Calculated properties

CsMo3O8 (P-3m1, #164) | DFT-r2SCAN | total magnetic moment per atom 0.00 μB/atom
IF3 (Pnma, #62), compare: mixture | BEEF-vdW against the same mixture | formation energy from competing phases (BEEF-vdW) 88 meV/atom
PbCeBr6 (P-31c, #163) | r²SCAN+rVV10 | volume per atom 34.8 Å^3/atom
Ta2VCo (Amm2, #38) | DFT-r2SCAN | volume per atom 14.9 Å^3/atom
K2TiAs2 (Ibam, #72) | DFT-PBE | E_form -0.66 eV per atom
MnFeO3 (P1, #1) | DFT-r2SCAN | energy relative to competing phases 20 meV/atom | energy of cohesion 5.14 eV per atom | electronic DOS g(EF) 0.10 per eV per atom
BaPuO3 (Pnma) | DFT-r2SCAN | computed bandgap 0.78 eV
SnRu2TeS2 (P21) | DFT-PBE | volume per atom 19.0 Å^3/atom
Gd2SiS (I4_1/amd, #141) | DFT-r2SCAN | largest site-resolved magnetic moment 7.04 μ_B | saturation magnetic polarisation Js 0.00 T | unsigned degree of spin polarisation at EF 0.0 % | magnetic energy difference ΔE = E_other − EFM (lowest-energy other order) -12 meV per magnetic atom
Zr2Fe11Si6 (R-3m, #166) | DFT-r2SCAN | volume per atom 12.7 Å^3/atom
ZrMoPd6 (I4_1/amd, #141) | DFT-r2SCAN | crystallographic density Dx 11.12 g/cc | energy relative to competing phases 51 meV/atom | energy of cohesion 4.92 eV per atom | electronic DOS g(EF) 0.49 per eV per atom
NbIr3B2 (P6/mmm, #191) | DFT-PBE | volume per atom 12.8 Å^3/atom
CsCr2NS2 (P4/mmm, #123) | DFT-PBE | volume per atom 19.1 Å^3/atom
Ca2CeScO5 (Cmcm, #63) | r²SCAN+U | E_form -3.59 eV per atom
NiCoF5 (C2) | r²SCAN+U | largest site-resolved magnetic moment 3.05 μ_B | saturation magnetic polarisation Js 0.00 T | magnetic energy difference ΔE = E_other − EFM (lowest-energy other order) -63 meV per magnetic atom
InCl (Cmcm) | r²SCAN+rVV10 | E_form -1.00 eV per atom [experiment: InCl (P213): formation enthalpy -186 kJ/mol, or -0.964 eV/atom (298 K)]
AgAuIn2Te4 (Pbam) | r²SCAN+rVV10 | E_form -0.28 eV per atom
RbEuHf2O6 (P-31m, #162) | DFT-r2SCAN | volume per atom 19.7 Å^3/atom
Li5Cr3O8 (F222, #22) | r²SCAN+U | crystallographic density Dx 3.95 g/cc | energy relative to competing phases 30 meV/atom | electronic DOS g(EF) 0.21 per eV per atom
LaPt2O4 (I4_1/a, #88) | DFT-r2SCAN | crystallographic density Dx 10.69 g/cc | energy relative to competing phases -40 meV/atom | energy of cohesion 5.59 eV per atom | electronic DOS g(EF) 0.53 per eV per atom
MgMnS3 (Fddd, #70) | r²SCAN+rVV10 | total magnetic moment per atom 0.00 μB/atom
UO2(OH)2 (P2_1/c, #14), spin polarisation off | r²SCAN+rVV10 | computed bandgap 2.82 eV
Li3AgC4 (R32, #155) | DFT-r2SCAN | volume per atom 13.2 Å^3/atom
CoF4 (Fdd2, #43) | r²SCAN+U | largest site-resolved magnetic moment 2.28 μ_B | saturation magnetic polarisation Js 0.00 T | magnetic energy difference ΔE = E_other − EFM (lowest-energy other order) -6.3 meV per magnetic atom